DFT results

crystal & symmetry & case & observed & theory & remark & ΔH$_{f}$ [eV/atom] \\
\hline
Zn3GeO4 & R3m & - & - & DFT-LDA & doubtful: it includes the strain energy of another functional's geometry & -1.43 \\
TiSiC2 & R3m & - & - & GGA-PBE & doubtful: it includes the strain energy of another functional's geometry & -0.10 \\
HgPb$_{2}$S$_{3}$ & Immm & - & - & DFT-LDA & - & -0.45 \\
Hg2Zn2S3Se & P3m1 & - & - & r2SCAN+D3(BJ) & doubtful: it includes the strain energy of another functional's geometry & -0.60 \\
FeNbTe$_{4}$ & Pm & - & - & GGA-PBE & doubtful: it includes the strain energy of another functional's geometry & -0.25 \\
BeN$_{2}$Pb & P-6m2 & - & - & DFT-LDA & doubtful: it includes the strain energy of another functional's geometry & 1.05 \\
ordered Ga$_{0.5}$In$_{0.5}$As$_{0.5}$Sb$_{0.5}$ & R3m & - & - & revTPSS & doubtful: it includes the strain energy of another functional's geometry & -0.14 \\
CdSe$_{6}$SnW$_{6}$ & P-6 & - & - & PET-OMat-S (machine-learned potential) & - & -0.15 \\
C15 Cr$_{2}$Ta & - & - & formation enthalpy -27 kJ/mol (cubic, 298 K) & GGA-PBE & - & -0.12 \\
GaMnO$_{5}$Sr$_{2}$ & Ima2 & - & - & PBE+U & - & -2.67 \\
Ca$_{2}$GaSi & Amm2 & - & - & PET-OMAD-S (machine-learned potential) & - & -0.55 \\
cubic perovskite lead(II) titanate & - & started as Pm-3m & PbTiO3 (tetragonal, P4mm): formation enthalpy -1145.2 kJ/mol (298 K) & SCAN & - & -2.59 \\
aluminium monoxycarbide (Al$_{2}$CO) & P-6m2 & - & - & GGA-PBE & - & -1.20 \\
titanium(III) phosphide (TiP) & Fm-3m & started as C2/m & TiP (P63/mmc): formation enthalpy -282.8 kJ/mol, or -1.466 eV/atom (298 K) & MACE-MPA-0 (machine-learned potential) & - & -1.14 \\
AlGa$_{2}$LuO$_{6}$ & Cm & - & - & GGA-PBEsol & - & -2.66 \\
CoNi$_{2}$PtSi$_{4}$ & Pm & - & - & r2SCAN meta-GGA & doubtful: it includes the strain energy of another functional's geometry & -0.52 \\